[DFT-PBEsol] InAl7N5As3 (space group Pm): polycrystalline transverse sound velocity = 3.377 km/s, θ_D from elastic constants = 457.3 K
[BLYP] LiScNiSi (space group F-43m, #216), (001) plane strained biaxially by -1.2% (remark: doubtful: the differences between the cells may be largely numerical noise or rounding): lowest zone-centre optic mode frequency (negative when imaginary) = 196.0 1/cm
[DFT (LDA)] HgZn4SeTe4 (space group R3m): atomic volume = 27.5 Å³ per atom
[DFT-PBEsol] Y2InGaN4 (space group Amm2, #38): atomic volume = 15.5 Å³ per atom